diffusion of the interstitial C along the Σ9 (221)[1-10] symmetric tilt grain boundary in CsCl-type NiAl / DFT (PBEsol) (remark: not checked against measurements) / segregation energy from the same defect in bulk NiAl (negative if bound) -1.06 eV
diffusion of the interstitial H along the coincidence interface of NiAl(110) with Si-terminated 3C-SiC(111), 10:14 coincidence cell, rotation angle 10.9°, SiC strained by 1.4% and -0.6% / r2SCAN meta-GGA (remark: this method missed its lab check; an idealized interface) / segregation energy from the same defect in bulk NiAl (negative if bound) -0.64 eV